Crystal & Case & Method & Remark & Result \\
\hline
amorphous In-Ga-Zn oxide (In:Ga:Zn = 2:3:1) & Ga atom (bonded to 4 O; 3.46 Å from the defect) at interstitial H (charge -1; as H on metal; nearest metals In at 1.9 Å, In at 2.0 Å, Ga at 3.0 Å, Ga at 3.2 Å and In at 3.4 Å) & r2SCAN meta-GGA & not checked against measurements; a learned potential made the glass; the structure isn't a minimum in HSE06; usually not the lowest form at this charge; without the cell's charged background, about 0.2 eV higher per unit of positive charge; with the core hole its sign may differ & initial-state contribution to the Ga 1s binding energy shift from the average over Ga atoms in the defect-free film 0.14 eV; defect-induced initial-state shift in the Ga 1s binding energy of the same atom 0.10 eV \\
amorphous oxide of Ga and Zn in the atomic ratio 1:1 & Ga atom (with a share of the trapped electrons; neighbours O at 1.94, 1.94 and 1.96 Å; nearest metal Zn at 2.41 Å; 3.87 Å from the defect) at interstitial H (charge -1; as a hydroxyl; nearest metals Zn at 2.4 Å, Ga at 2.5 Å, Ga at 2.6 Å, Zn at 2.6 Å and Ga at 2.9 Å) & r2SCAN meta-GGA & not checked against measurements; a learned potential made the glass; metals trap two of the electrons; without the cell's charged background, about 0.2 eV higher per unit of positive charge; with the core hole its sign may differ & initial-state contribution to the Ga 1s binding energy shift from the average over Ga atoms in the defect-free film 0.04 eV; defect-induced initial-state shift in the Ga 1s binding energy of the same atom -0.16 eV \\
a-In–Ga–Zn–O with cation ratio In:Ga:Zn = 1:4:1 & Ga atom (bonded to 4 O; 3.30 Å from the defect) at interstitial H (charge -1; as a hydroxyl; nearest metals Ga at 2.4 Å, Zn at 2.4 Å, Ga at 2.5 Å, Ga at 2.5 Å and In at 2.8 Å) & r2SCAN meta-GGA & not checked against measurements; a learned potential made the glass; metals trap two of the electrons, and in HSE06 such forms are almost never as stable as charge +1; without the cell's charged background, about 0.2 eV higher per unit of positive charge; with the core hole its sign may differ & initial-state contribution to the Ga 1s binding energy shift from the average over Ga atoms in the defect-free film -0.09 eV; defect-induced initial-state shift in the Ga 1s binding energy of the same atom -0.09 eV \\
amorphous Ga2O3 & Ga atom (bonded to 5 O; 2.81 Å from the defect) at an O vacancy holding one H (charge -1; as H on metal; the missing O was bonded to 3 Ga; nearest metals Ga at 1.4 Å, Ga at 1.7 Å, Ga at 2.1 Å, Ga at 3.1 Å and Ga at 3.5 Å) & r2SCAN meta-GGA & not checked against measurements; a learned potential made the glass; metals trap two of the electrons; without the cell's charged background, about 0.2 eV higher per unit of positive charge; with the core hole its sign may differ & initial-state contribution to the Ga 1s binding energy shift from the average over Ga atoms in the defect-free film -0.37 eV; defect-induced initial-state shift in the Ga 1s binding energy of the same atom -0.23 eV \\
amorphous oxide of Ga and Zn in the atomic ratio 2:1 & Ga atom (neighbours O at 1.88, 1.92, 1.92 and 1.96 Å; H at 1.69 Å; nearest metal Zn at 2.80 Å; 1.69 Å from the defect) at interstitial H (charge -1; as H on metal; nearest metals Ga at 1.7 Å, Ga at 1.8 Å, Zn at 2.7 Å, Zn at 3.0 Å and Ga at 3.1 Å) & r2SCAN meta-GGA & not checked against measurements; a learned potential made the glass; usually not the lowest form at this charge; without the cell's charged background, about 0.2 eV higher per unit of positive charge; with the core hole its sign may differ & initial-state contribution to the Ga 1s binding energy shift from the average over Ga atoms in the defect-free film -0.33 eV; defect-induced initial-state shift in the Ga 1s binding energy of the same atom -0.67 eV \\
amorphous In-Ga-Zn oxide (In:Ga:Zn = 3:2:1) & Ga atom (bonded to 4 O; 3.81 Å from the defect) at an O vacancy with one H 2.9 Å away (charge -1; as H on metal; the missing O was bonded to 1 In, 1 Ga and 2 Zn; the metals nearest to the vacant site are Ga at 1.7 Å, In at 1.9 Å, Zn at 2.2 Å, Zn at 2.3 Å and In at 3.6 Å) & r2SCAN meta-GGA & not checked against measurements; a learned potential made the glass; it may ionize in a larger cell; metals trap two of the electrons, and in HSE06 such forms are almost never as stable as charge +1; without the cell's charged background, about 0.2 eV higher per unit of positive charge; with the core hole its sign may differ & initial-state contribution to the Ga 1s binding energy shift from the average over Ga atoms in the defect-free film -0.35 eV; defect-induced initial-state shift in the Ga 1s binding energy of the same atom -0.11 eV \\
amorphous oxide of In and Ga in the atomic ratio 1:5 & Ga atom (bonded to 4 O; to 5 O without the defect; 2.58 Å from the defect) at interstitial H (charge -1; as H on metal; nearest metals Ga at 1.5 Å, Ga at 2.6 Å, Ga at 2.7 Å, In at 2.8 Å and Ga at 3.1 Å) & r2SCAN meta-GGA & not checked against measurements; a learned potential made the glass; usually not the lowest form at this charge; includes a lasting rearrangement of the glass; without the cell's charged background, about 0.2 eV higher per unit of positive charge; with the core hole its sign may differ & initial-state contribution to the Ga 1s binding energy shift from the average over Ga atoms in the defect-free film -0.22 eV; defect-induced initial-state shift in the Ga 1s binding energy of the same atom 0.20 eV \\
amorphous oxide of Ga and Zn in the atomic ratio 1:2 & Ga atom (bonded to 5 O; 3.90 Å from the defect) at an O vacancy holding one H (charge +1; as H on metal; the missing O was bonded to 2 Ga and 1 Zn; nearest metals Zn at 1.9 Å, Ga at 2.0 Å, Ga at 2.4 Å, Zn at 3.2 Å and Ga at 3.3 Å) & r2SCAN meta-GGA & not checked against measurements; a learned potential made the glass; without the cell's charged background, about 0.2 eV higher per unit of positive charge; with the core hole its sign may differ & initial-state contribution to the Ga 1s binding energy shift from the average over Ga atoms in the defect-free film 0.46 eV; defect-induced initial-state shift in the Ga 1s binding energy of the same atom 0.54 eV \\
amorphous In-Ga-Zn oxide (In:Ga:Zn = 1:2:1) & Ga atom (bonded to 4 O; 3.09 Å from the defect) at an O vacancy holding one H (charge +1; as H on metal; the missing O was bonded to 1 In, 1 Ga and 1 Zn; nearest metals Zn at 2.0 Å, Ga at 2.0 Å, In at 2.9 Å, Ga at 3.1 Å and Ga at 3.2 Å) & r2SCAN meta-GGA & not checked against measurements; a learned potential made the glass; without the cell's charged background, about 0.2 eV higher per unit of positive charge; with the core hole its sign may differ & initial-state contribution to the Ga 1s binding energy shift from the average over Ga atoms in the defect-free film -0.12 eV; defect-induced initial-state shift in the Ga 1s binding energy of the same atom 0.06 eV \\
amorphous oxide of Ga and Zn in the atomic ratio 5:1 & Ga atom (neighbours O at 1.82, 1.84, 1.89 and 1.90 Å; nearest metal Ga at 3.06 Å; 2.35 Å from the defect) at interstitial H (charge +1; as a hydroxyl; nearest metals Ga at 2.4 Å, Ga at 2.5 Å, Ga at 2.7 Å, Ga at 3.1 Å and Ga at 3.4 Å) & r2SCAN meta-GGA & not checked against measurements; a learned potential made the glass; includes a lasting rearrangement of the glass; without the cell's charged background, about 0.2 eV higher per unit of positive charge; with the core hole its sign may differ & initial-state contribution to the Ga 1s binding energy shift from the average over Ga atoms in the defect-free film 0.48 eV; defect-induced initial-state shift in the Ga 1s binding energy of the same atom 0.26 eV \\
amorphous InGaZnO4 of low density (5.53 g/cm³) & Ga atom (bonded to 4 O; 2.93 Å from the defect) at an O vacancy with one H 2.2 Å away (charge -1; as H on metal; the missing O was bonded to 2 In and 1 Ga; the metals nearest to the vacant site are In at 1.4 Å, In at 1.9 Å, Ga at 2.9 Å, Zn at 3.0 Å and Ga at 3.1 Å) & r2SCAN meta-GGA & not checked against measurements; a learned potential made the glass; it may ionize in a larger cell; metals trap two of the electrons, and in HSE06 such forms are almost never as stable as charge +1; without the cell's charged background, about 0.2 eV higher per unit of positive charge; with the core hole its sign may differ & initial-state contribution to the Ga 1s binding energy shift from the average over Ga atoms in the defect-free film 0.01 eV; defect-induced initial-state shift in the Ga 1s binding energy of the same atom 0.04 eV \\
amorphous In-Ga-Zn oxide (In:Ga:Zn = 1:1:2) & Ga atom (bonded to 4 O; 3.60 Å from the defect) at interstitial H (charge -1; as H on metal; nearest metals Zn at 1.6 Å, Ga at 1.8 Å, Zn at 2.9 Å, Ga at 3.0 Å and Ga at 3.3 Å) & r2SCAN meta-GGA & not checked against measurements; a learned potential made the glass; usually not the lowest form at this charge; includes a lasting rearrangement of the glass; without the cell's charged background, about 0.2 eV higher per unit of positive charge; with the core hole its sign may differ & initial-state contribution to the Ga 1s binding energy shift from the average over Ga atoms in the defect-free film -0.23 eV; defect-induced initial-state shift in the Ga 1s binding energy of the same atom -0.43 eV \\
amorphous In-Ga oxide (In:Ga = 1:2) & Ga atom (bonded to 4 O; 2.54 Å from the defect) at an O vacancy (charge 0; the missing O was bonded to 1 In and 2 Ga; nearest metals Ga at 1.5 Å, In at 1.5 Å, Ga at 2.5 Å, Ga at 3.3 Å and In at 3.4 Å) & r2SCAN meta-GGA & not checked against measurements; a learned potential made the glass; with the core hole its sign may differ & initial-state contribution to the Ga 1s binding energy shift from the average over Ga atoms in the defect-free film 0.72 eV; defect-induced initial-state shift in the Ga 1s binding energy of the same atom 0.42 eV \\
a-In–Ga–Zn–O with cation ratio In:Ga:Zn = 2:1:2 & Ga atom (neighbours O at 1.80, 1.84, 1.87 and 1.98 Å; nearest metal Zn at 2.89 Å), quenched sample no. 6, free of defects & r2SCAN meta-GGA & not checked against measurements; a learned potential made the glass & initial-state contribution to the Ga 1s binding energy shift from the average over Ga atoms in the defect-free film 0.21 eV \\
amorphous In-Ga oxide (In:Ga = 1:1) & Ga atom (bonded to 4 O; 2.71 Å from the defect) at an O vacancy holding one H (charge -1; as H on metal; the missing O was bonded to 3 In and 1 Ga; nearest metals In at 1.6 Å, Ga at 1.7 Å, In at 2.4 Å, In at 2.4 Å and Ga at 3.6 Å) & r2SCAN meta-GGA & not checked against measurements; a learned potential made the glass; metals trap two of the electrons, and in HSE06 such forms are almost never as stable as charge +1; without the cell's charged background, about 0.2 eV higher per unit of positive charge; with the core hole its sign may differ & initial-state contribution to the Ga 1s binding energy shift from the average over Ga atoms in the defect-free film 0.71 eV; defect-induced initial-state shift in the Ga 1s binding energy of the same atom 0.24 eV \\
amorphous oxide of In and Ga in the atomic ratio 3:1 & Ga atom (bonded to 4 O; to 6 O without the defect; 2.49 Å from the defect) at an O vacancy holding one H (charge +1; as H on metal; the missing O was bonded to 3 In and 1 Ga; nearest metals In at 2.0 Å, In at 2.4 Å, Ga at 2.5 Å, In at 2.6 Å and In at 2.8 Å) & r2SCAN meta-GGA & not checked against measurements; a learned potential made the glass; includes a lasting rearrangement of the glass; without the cell's charged background, about 0.2 eV higher per unit of positive charge; with the core hole its sign may differ & initial-state contribution to the Ga 1s binding energy shift from the average over Ga atoms in the defect-free film 0.18 eV; defect-induced initial-state shift in the Ga 1s binding energy of the same atom 0.16 eV \\